When K4PbO4 (P-1) is calculated with r2SCAN, the stiffness coefficient c45 is -0.9 GPa, the stiffness coefficient c46 is 1.7 GPa and the stiffness coefficient c56 is -0.2 GPa.

We ran r2SCAN on Y3Pt2Ge4 (C2/m, No. 12) and found that its stiffness coefficient c46 is -7.4 GPa.

When Pt7SnGe2 (I4/mmm, No. 139) is calculated with r2SCAN, the stiffness coefficient c11 is 280 GPa, the stiffness coefficient c12 is 190 GPa, the stiffness coefficient c13 is 170 GPa, the stiffness coefficient c33 is 263 GPa, the stiffness coefficient c44 is 51.4 GPa and the stiffness coefficient c66 is 104 GPa.

We ran r2SCAN+U on V6O7F5 (P1) and found that its stiffness coefficient c24 is -25.0 GPa, its stiffness coefficient c25 is -15.0 GPa, its stiffness coefficient c26 is -23.4 GPa, its stiffness coefficient c34 is -20.1 GPa, its stiffness coefficient c35 is -10.6 GPa and its stiffness coefficient c36 is -14.2 GPa.

We ran r2SCAN+U on NiSnSbO6 (C2/c, No. 15) and found that its stiffness coefficient c46 is -4.4 GPa.

We ran r2SCAN on Y3Ag4Si4 (Immm, No. 71) and found that its stiffness coefficient c44 is 66.2 GPa, its stiffness coefficient c55 is 55.3 GPa and its stiffness coefficient c66 is 77.4 GPa.

We ran r2SCAN on KLaFe(CN)6 (P-31c) and found that its stiffness coefficient c11 is 43.9 GPa, its stiffness coefficient c12 is 26.6 GPa, its stiffness coefficient c13 is 25.3 GPa, its stiffness coefficient c33 is 35.4 GPa, its stiffness coefficient c44 is 21.0 GPa and its stiffness coefficient c15 is 1.6 GPa.

When W3Mn20C6 (R-3m, No. 166) is calculated with r2SCAN, the stiffness coefficient c11 is 273 GPa, the stiffness coefficient c12 is 47.4 GPa, the stiffness coefficient c13 is 85.3 GPa, the stiffness coefficient c33 is 316 GPa, the stiffness coefficient c44 is 90.0 GPa and the stiffness coefficient c14 is 15.0 GPa.